First-principles data

We ran DFT-r2SCAN on BaMgB2O5 (space group C2) and found that its average QTAIM atomic volume of Ba is 23.8 Å3, its average QTAIM atomic volume of Mg is 5.4 Å3, its average QTAIM atomic volume of B is 1.7 Å3 and its average QTAIM atomic volume of O is 17.1 Å3.

When CrTi2Te4 (space group C2/m) is calculated with DFT-r2SCAN, the bulk modulus B_0 is 52 GPa.

We ran r²SCAN+rVV10 on La8SiSe4S3 (space group R-3m) and found that its elastic constant C11 is 127 GPa, its elastic constant C12 is 40.3 GPa, its elastic constant C13 is 59.3 GPa, its elastic constant C33 is 110 GPa, its elastic constant C44 is 62.2 GPa and its elastic constant C14 is -26.7 GPa.

When chalcopyrite AgGaS2 (space group I-42d) is calculated with r²SCAN shifted to the HSE06 gap, the computed onset energy in excess of the band gap E_g is 0.14 eV, the direct absorption onset at α = 10 μm⁻¹ is 3.53 eV, the absorption coefficient at 589 nm from direct transitions is 0.00 per μm and the ideal solar cell efficiency for a 0.5 μm thick absorber with direct absorption only is 14.2 %.

When SrMgZn2Ga2 (space group P-3m1) is calculated with DFT-r2SCAN, the interband ε_2 averaged over 800–2500 nm is 22.

When Na3Sr2TaS6 (space group C2/m) is calculated with r²SCAN with spin–orbit coupling, the spin-splitting energy ΔE (VB) is 0.00 meV, the valence-band spin-splitting coefficient α is 0.00 eV Å, the spin-orbit-induced spin splitting in the conduction band is 0.00 meV and the spin-splitting coefficient α for conduction electrons is 0.00 eV Å.

When NbZn16 (space group Cmcm) is calculated with DFT-r2SCAN, the DOS at the Fermi level is 0.21 per eV per atom.

When Ba3Bi2Se6 (space group C2/m) is calculated with r²SCAN+rVV10 shifted to the HSE06 gap, the refractive index at 589 nm at 19° to the c axis is 3.15, the n(589 nm) at 22° from the a axis is 3.35 and the n (E ∥ b, λ = 589 nm) is 3.75.